crystal; space group; case; method; result
NaSr2AcTe2Se2; P2/m; +1% axial strain in the [010] direction; PBEsol; "strain energy 0.579 meV/atom; σ (uniaxial, tension positive) 0.569 GPa"
1T-hafnium diselenide; -; -0.5% axial strain in the [11-20] direction; rev-vdW-DF2; "strain energy 0.232 meV/atom; σ (uniaxial, tension positive) -0.565 GPa"
wurtzite aluminum antimonide; P6_3mc; +1.5% biaxial (0001) strain at constant perpendicular cell length; PBEsol; "strain energy 5.210 meV/atom; average in-plane stress (tensile positive) 1.868 GPa"
ordered K0.5Na0.5BaBr3; R3; biaxially strained by +0.75% in the (0001) plane; PBEsol; "strain energy 0.285 meV/atom; average in-plane stress (tensile positive) 0.160 GPa"
AlBP2; P3m1; +0.5% axial strain in the [1-100] direction; PBEsol; "strain energy 0.214 meV/atom; σ (uniaxial, tension positive) 0.909 GPa"
rhombohedral Sb; R-3m; +1% biaxial strain in the (11-20) plane, other dimensions held; PBEsol+SOC; "strain energy 1.835 meV/atom; average in-plane stress (tensile positive) 0.963 GPa"
Fe4HfSi3; P4/mmm; -3% biaxial (001) strain at constant perpendicular cell length; PBEsol; "strain energy 39.52 meV/atom; average in-plane stress (tensile positive) -19.93 GPa"
ordered In0.5Al0.5S0.5Te0.5; Pm; biaxially strained by +1% in the (001) plane; PBEsol; "strain energy 0.697 meV/atom; average in-plane stress (tensile positive) 0.435 GPa"